In₄Na₃KTe₈ in No. 89 by PBEsol+D3(BJ) (remark: doubtful: it includes the strain energy of another functional's geometry) → formation energy -0.6 eV per atom
Nb₃TaPN₃ in No. 6 by revTPSS (remark: doubtful: it includes the strain energy of another functional's geometry) → formation energy -1.0 eV per atom
Na₃PSe₄ in No. 114 by revTPSS (remark: doubtful: it includes the strain energy of another functional's geometry) → formation energy -0.8 eV per atom
NbTaHf₂Te₈ in No. 12 by LDA (remark: doubtful: it includes the strain energy of another functional's geometry) → formation energy -0.6 eV per atom
KSrCO3F in P-6m2 by PBE+D3(BJ) (remark: doubtful: it includes the strain energy of another functional's geometry) → formation energy -2.5 eV per atom
Ga₂In₄As₃P₃ in No. 1 by LDA → formation energy -0.2 eV per atom
Bi₂Pd₂RbCs₃As₂ in No. 38 by LDA → formation energy -0.5 eV per atom
SnGeSe₄ in No. 10 by revPBE+D3(BJ) (remark: doubtful: it includes the strain energy of another functional's geometry) → formation energy -0.2 eV per atom